DFT results

DFT-PBE run on CoSi (space group F-43m) finished: volume per atom = 16.4 A^3/atom
PET-OMat-S (machine-learned potential) run on BiLi4Ag2Sb (space group P4/nmm), uniaxial strain ∥ [100]: +0.5% finished: volume per atom = 18.9 A^3/atom
MACE-MPA-0 (machine-learned potential) run on SnTaSr2O6 (space group P4/mmm) finished: volume per atom = 13.9 A^3/atom
SevenNet-l3i5 (machine-learned potential) run on InGa5N6 (space group Cm), -0.5% biaxial strain in the (001) plane finished: volume per atom = 12.3 A^3/atom
DFT-PBE run on Zr3HfO8 (space group I-42m) finished: volume per atom = 11.4 A^3/atom
EAM (force field) run on AgNi (space group R-3m), +2% isotropic strain within the (11-20) plane finished: volume per atom = 14.9 A^3/atom
DFT-PBE run on CoFe2Ni (space group P-6m2) finished: volume per atom = 11.3 A^3/atom
BLYP run on Sn2PbSi (space group P-4m2) finished: volume per atom = 36.7 A^3/atom